Simulation summary

According to r2SCAN, intermetallic Y2FeNi [I41md] has a largest site-resolved magnetic moment of 2.67 μB, a magnetization of 0.00 T, a modulus of the electron spin polarization P(E_F) of 0.00 % and an E(lowest non-FM order) − E(FM) of -83 meV per magnetic atom.
At the r2SCAN level, LiScCr2Si2 [P4mm] shows a largest site-resolved magnetic moment of 2.84 μB, a magnetization of 0.00 T, a modulus of the electron spin polarization P(E_F) of 0.00 % and an E(lowest non-FM order) − E(FM) of -239 meV per magnetic atom.
At the r²SCAN+U level, copper nickel oxide (Cu3Ni4O7) [P1] shows a largest site-resolved magnetic moment of 1.66 μB, a magnetization of 0.00 T and an E(lowest non-FM order) − E(FM) of -94 meV per magnetic atom.
At the r²SCAN+U level, NiPd2O3 [Pmna] shows a largest site-resolved magnetic moment of 1.61 μB, a magnetization of 0.00 T and an E(lowest non-FM order) − E(FM) of -19 meV per magnetic atom.
According to r2SCAN, Co6GeSi [P4/mmm] has a largest site-resolved magnetic moment of 1.98 μB, a magnetization of 1.18 T, a modulus of the electron spin polarization P(E_F) of 29 % and an E(lowest non-FM order) − E(FM) of 130 meV per magnetic atom.
At the r2SCAN level, niobium chromium carbide (Nb2Cr4C3) [Pmma] shows a largest site-resolved magnetic moment of 2.83 μB, a magnetization of 0.00 T and a modulus of the electron spin polarization P(E_F) of 0.00 %.
At the r2SCAN level, Sr5Ru3 [I4/mcm] shows a largest site-resolved magnetic moment of 1.16 μB, a magnetization of 0.17 T and a modulus of the electron spin polarization P(E_F) of 71 %.
At the r2SCAN level, cobalt nickel boride (CoNiB) [Fmmm] shows a largest site-resolved magnetic moment of 1.48 μB, a magnetization of 0.00 T, a modulus of the electron spin polarization P(E_F) of 0.00 % and an E(lowest non-FM order) − E(FM) of -44 meV per magnetic atom.